Calculated properties

With PET-OMat-S (machine-learned potential), we obtain for WPt2Cu [Cmmm] a volume per atom of 15 Å3/atom.
Calculations on Ti substituting for Ga in ScGa2AlN4 [Cmmm] (1 in 8) with DFT (LDA) (remark: doubtful: the moment doesn't fit the electron count, so bands are partly filled on this k-mesh) yield a total spin magnetic moment of the cell of 0.503 μB and a max. atomic spin moment ms of 0.274 μB.
Calculations on the (1 0 0) tetragonal BiMgRb surface [P4/nmm, tetragonal] (7.4 Å film) with revTPSS yield a computed electronic band gap of 0.5 eV.
Calculations on the (0 0 1) orthorhombic ScAsSe surface [Pnma, orthorhombic] (9.0 Å film) with DFT-r2SCAN yield an electron affinity of 4.6 eV.
Calculations on the (11-20) hexagonal CoMnGe surface [P63/mmc, hexagonal] (8.0 Å film) with DFT-PBEsol yield an average nearest-neighbour interatomic distance of 2.390 Å, a film thickness measured between the outermost atomic centers of 6.383 Å and a shortest interatomic distance d_min of 2.287 Å.
With PET-OMAD-S (machine-learned potential), we obtain for trigonal Nb2Se3 [P3m1, trigonal] (remark: doubtful: it includes the strain energy of another functional's geometry) a ΔHf of -0.9 eV atom⁻¹.
Calculations on a (110) film of InMnI3 (about 8 Å thick (on the ordered crystal's own axes), with Br for the outermost I) with DFT-PBEsol yield a net magnetization of 1.0 Bohr magnetons per atom.
Calculations on a neutral C antisite on the Si site (site 2 of 3) in trigonal WNbSi3C5 [P3m1, trigonal] (40-atom cell, from the pure elements) with DFT-HSE06 (remark: doubtful: it includes the strain energy of another functional's geometry) yield a formation enthalpy of 4.7 eV.
With r²SCAN+D3(BJ), we obtain for a sheet of AgP2BiSe6 [R-3] (1 layer) a conduction-band effective mass of 0.53 m_0.
Calculations on the (1 0 0) tetragonal NiIrBaSi2 surface [I-4m2, tetragonal] (8.0 Å film) with DFT-r2SCAN yield a N(E) within ~0.2 eV of EF of 0.495 states/eV per atom.
Calculations on a (1 1 0) slab of monoclinic calcium pyrotantalate (Ca2Ta2O7) [C2/m, monoclinic] (16.3 Å film) with DFT-HSE06 yield an electron affinity of 1.9 eV.
Calculations on the (11-20) rhombohedral Ni2RhBa2 surface [R-3m, rhombohedral] (6.3 Å film) with DFT-r2SCAN yield an E_vac − EF of 2.4 eV.
Calculations on the (0001) hexagonal FeNi3 surface [P63/mmc, hexagonal] (8.0 Å film) with DFT-PBEsol yield an E_vac − EF of 5.2 eV.
With PET-OMAD-S (machine-learned potential), we obtain for a neutral interstitial H atom in orthorhombic Nb6TaTi [Amm2, orthorhombic] (32-atom cell, from the pure elements) a formation enthalpy of -0.5 eV.
With BEEF-vdW, we obtain for monoclinic BiPt4Sb3Se4 [Cm, monoclinic] a volume per atom of 24 Å3/atom.
With DFT-PBEsol, we obtain for NaCl-type radium oxide a computed lowest direct band-gap energy E_dir of 1.683 eV.
With HISS, we obtain for the (010) surface of Sr2GeO4 [Fddd] (10.4 Å film) a computed lowest direct band-gap energy E_dir of 4.982 eV.
Calculations on the (1 0 0) orthorhombic Nb5Ti surface [Cmmm, orthorhombic] (4.6 Å film) with PET-MAD-S 1.6 (machine-learned potential) yield a surface energy of 2.2 J/m^2.
Calculations on a neutral V vacancy (7-fold site) in V3O7 [Pmmn] (40-atom cell, V-rich) with BEEF-vdW (remark: doubtful: it includes the strain energy of another functional's geometry) yield a formation enthalpy of 8.9 eV.
With DFT (LDA), we obtain for a neutral interstitial Cu atom in trigonal Zn2HgCd3Te6 [P3m1, trigonal] (36-atom cell, from the pure elements) (remark: doubtful: it includes the strain energy of another functional's geometry) a formation enthalpy of 1.8 eV.
With DFT-r2SCAN, we obtain for the (11-20) rhombohedral Hg2Cd2MgTe5 surface [R3m, rhombohedral] (4.6 Å film) an electron affinity of 3.4 eV.
With DFT-PBEsol, we obtain for Fe at the Cu position in cubic perovskite potassium trifluorocuprate(II) (1 in 7) (remark: doubtful: the cells may be in different spin or electronic states, so their differences needn't come from the stated change) an energy of substitution of -1.8 eV.
With rVV10, we obtain for triclinic SnMnSe4 [P-1, triclinic] (remark: doubtful: it relaxed to a cell whose proportions differ from the given one's by over 8%) a volume per atom of 24 Å3/atom.
Calculations on Ga substituting for Ge in Cr3Ge [Pm-3n] (1 in 8) with SCAN+rVV10 yield a N(E) within ~0.4 eV of EF of 0.716 states/eV per atom.